Within RPBE+D3, ordered Ga1.5Al0.5O3 (Cm) is found to have an electron band mass of 0.27 mₑ.

HgP4 (P21/c) was studied in DFT-LDA (remark: doubtful), where its electron band mass equals 0.25 mₑ.

Within GGA-PBEsol, delafossite copper indium oxide (R-3m) is found to have an electron band mass of 0.51 mₑ.

Sr2CaF6 (Immm) (at 5 gigapascals) was studied in r2SCAN meta-GGA, where its electron band mass equals 0.54 mₑ.